First-principles data

[SOGGA11] zinc mercury selenide ZnHgSe₂ (space group P3m1): calculated minimum direct band gap = 0.585 eV